DFT results

(101) face of alpha-cristobalite SiO2 carrying 4.9 hydroxyls per square nanometre as single silanols, O atom (bonded to W; one of 2 alike) of intact adsorbed WO2Cl2, surface coverage 0.61 nm⁻² by HSE06 ΔSCF on r2SCAN+rVV10 geometries (remark: not checked against measurements) => O 1s core-electron binding energy shift (ΔCEBE) relative to O bound to W in an isolated WO2Cl2 molecule -0.81 eV
α-quartz germanium oxide [P3121], Si replacing Ge next to F replacing O (Si_Ge–F_O), q = +1 by DFT-r2SCAN (remark: such values missed their lab check) => initial-state Ge 2p core-level binding energy shift relative to the pristine crystal for an atom 4.3 Å from the defect center 0.39 eV, initial-state O 1s core-level binding energy shift relative to the pristine crystal for an atom 5.1 Å from the defect center 0.82 eV, initial-state Ge 2p core-level binding energy shift relative to the pristine crystal for an atom 5.2 Å from the defect center 0.40 eV, initial-state Ge 2p core-level binding energy shift relative to the pristine crystal for an atom 5.3 Å from the defect center 1.14 eV, initial-state Ge 2p core-level binding energy shift relative to the pristine crystal for an atom 5.4 Å from the defect center 1.19 eV
monoclinic hafnium dioxide [P21/c], Ta replacing Hf next to Sc replacing Hf (Ta_Hf–Sc_Hf), charge +1, spin 1/2, about C1 symmetry, nucleus: O with 2 Hf at 2.03 to 2.11 Å and 1 Sc at 2.05 Å, 2.77 Å from the atom with the most spin by PBEsol on HSE06 geometries => isotropic ¹⁷O hyperfine constant A_iso -5.41 MHz, ¹⁷O anisotropic hfi parameter (A∥ − a)/2 -10.6 MHz, ¹⁷O nuclear quadrupole coupling e²Qq/h 1.01 MHz, net spin within the atom's Voronoi cell 0.069 electrons
gaseous CrO(BCl2O)Cl3 by ωB97X-D3(BJ) => molecular dipole moment 0.69 D
B diffusion along the Σ11 (332)[1-10] symmetric tilt grain boundary in bcc Mo by RPBE (remark: the same calculation in r2SCAN missed its lab check) => E_segr vs the solute in its ground-state site in bulk Mo (<0 = bound) -2.11 eV
polar orthorhombic (Pca21) HfO2 with Sc on 6.25% of the cation sites and compensating vacancies on 1.56% of the O sites, (111) film at +3% biaxial strain, one quasi-random Hf30Sc2O63 cell, uniform polarization reversal with oxygen crossing the cation planes, through Pbcm by r2SCAN+rVV10 (remark: this method missed its lab check; real films switch at far lower fields) => Ec (intrinsic, max. path slope, forward) 19.2 MV/cm, backward-switching intrinsic Ec, from the steepest gradient of the energy–polarization path 19.4 MV/cm
N on O's site near the interface of amorphous Al2O3 on amorphous InGaZnO4, 6.6 Å into the amorphous InGaZnO4 from interface 2 by HISS (remark: one site in one model; a metastable level in HSE06; includes a wider rearrangement of the stack; its depth differs with its charge; the same calculation in HSE06 missed its lab check) => (+1/0) charge transition level above the a-InGaZnO4 VBM 2.46 eV
a-HfO2 on a-SiO2, Si atom (bonded to 4 O at 1.61 to 1.66 Å; 3.8 Å from the defect's centre; 0.8 Å into the amorphous SiO2 from the interface) at interstitial O (charge 0; 1.8 Å into the amorphous HfO2 from the interface) in a stack by PBEsol ΔSCF on HSE06 geometries (remark: atoms' shifts narrowly missed their lab check; one small model of the interface; includes a wider rearrangement of the stack; atoms move off their sites; the frozen core made Si's shifts 12% too large in test molecules) => ΔBE(Si 2p) vs. the interior mean of defect-free amorphous SiO2 0.16 eV, initial-state contribution to the Si 2p core-level shift relative to the mean line position inside defect-free amorphous SiO2 0.47 eV, ΔBE(Si 2p), final-state component, w.r.t. avg. BE inside defect-free a-SiO2 -0.31 eV